Calculated properties

formula, space group, case, functional, remark, ⁷⁵As isotropic hyperfine coupling constant a_iso [MHz], ⁷⁵As anisotropic HFCC (A∥ − A_iso)/2 [MHz]
zinc-blende GaAs, F-43m, "F on As's site, charge +1, spin 1/2, about Cs symmetry, nucleus: As with 4 Ga at 2.44 to 2.46 Å, 2.45 Å from the atom with the most spin, mean of 2 alike", PBEsol on HSE06 geometries, this charge is never the stable one; the isotropic part lacks core polarization; in a test radical the isotropic part was over 25% off the all-electron value, 46.0, 15.5